Computed values

compound & space group & system & functional & remark & result \\
\hline
Ni & Fm-3m, no. 225 & S trapped at a vacancy, ferromagnetic, S coordinated by 12 Ni, including the vacancy formation energy, referenced to H$_2$S with H$_2$ released & PBEsol on rescaled RPBE geometries & not checked against measurements & E$_{sol}$ (no ZPE) 0.28 eV; energy of solution E$_{sol}$ corrected for zero-point vibrations using RPBE frequencies 0.16 eV \\
hydrogenated amorphous Si network (H$_{12}$Si$_{108}$) in which 10% of the atoms are H & - & one Kr atom, lowest-energy site in one cell, centered 2.83 Å from the nearest atom of the pristine glass, shortest contact Kr–Si 3.01 Å & PBE0-D3(BJ) on r²SCAN+rVV10 geometries & not checked against measurements; a learned potential made the glass & E$_{sol}$ (vs. free gas, < 0 if bound) 0.68 eV \\
NbN & P-6m2 & La on Nb's site & r2SCAN meta-GGA & not checked against measurements & solution energy of La relative to bulk La and bulk Nb 4.10 eV \\
ZrC & Fm-3m, no. 225 & germanium atom occupying a zirconium lattice site (Ge$_{\mathrm{Zr}}$), rich limits from the elemental reference phases or the onset of spontaneous vacancy formation, neglecting secondary compound phases & RPBE on r²SCAN geometries & not checked against measurements & solution energy of Ge under Zr-rich conditions, relative to bulk Ge 5.46 eV; solution energy of Ge under C-rich conditions, relative to bulk Ge 4.58 eV \\
ZrB$_2$ & P6/mmm, no. 191 & cadmium atom occupying a boron lattice site (Cd$_{\mathrm{B}}$), rich limits from the elemental reference phases or the onset of spontaneous vacancy formation, neglecting secondary compound phases & optB86b-vdW on r²SCAN geometries & not checked against measurements; may not be converged with the cell's size & solution energy of Cd under Zr-rich conditions, relative to bulk Cd 4.70 eV; solution energy of Cd under B-rich conditions, relative to bulk Cd 6.27 eV \\
WC & P-6m2, no. 187 & cadmium interstitial defect (Cd$_{\mathrm{i}}$) & r2SCAN meta-GGA & not checked against measurements; it pushes an atom of C off its site & heat of solution of Cd from bulk cadmium 14.76 eV \\
CoSi$_2$ & Fm-3m, no. 225 & yttrium atom occupying a cobalt lattice site (Y$_{\mathrm{Co}}$) & r2SCAN meta-GGA & not checked against measurements & solution energy of Y relative to bulk Y and bulk Co 3.91 eV \\
TiC & Fm-3m, no. 225 & sulfur interstitial defect (S$_{\mathrm{i}}$), energetically most favorable site, S supplied by H$_2$S precursor, H$_2$ given off & r²SCAN+rVV10 on rescaled r²SCAN geometries & not checked against measurements; the lowest interstitial has a host atom off its site, which may take a high barrier to reach; in the undisturbed crystal it would dissolve less, bind to vacancies much more strongly and perhaps move faster & E$_{sol}$ (no ZPE) 3.15 eV; solution energy E$_{sol}$ with r²SCAN ZPE 3.10 eV \\
CuAl$_2$ & I4/mcm, no. 140 & yttrium atom occupying an aluminum lattice site (Y$_{\mathrm{Al}}$) & r2SCAN meta-GGA & not checked against measurements & solution energy of Y relative to bulk Y and bulk Al -0.63 eV \\
one extra Sr atom in phosphosilicate glass whose P:Si atomic ratio is 1:8 & - & charge state 0, ground-state site in each structural model, averaged over models & PBEsol on r²SCAN geometries & not checked against measurements; the glass is a bond-switching model & insertion energy relative to bulk Sr -2.26 eV; solution energy (atomic Sr reference) -4.07 eV \\
Mo$_2$C & Pbcn, no. 60 & rhodium interstitial defect (Rh$_{\mathrm{i}}$) & optB86b-vdW on r²SCAN geometries & not checked against measurements & heat of solution of Rh from bulk rhodium 4.81 eV \\
Ta$_4$N$_3$ & I4/mmm, no. 139 & copper interstitial defect (Cu$_{\mathrm{i}}$), vacancy-ordered B1 superstructure & RPBE on r²SCAN geometries & not checked against measurements & heat of solution of Cu from bulk copper 3.36 eV \\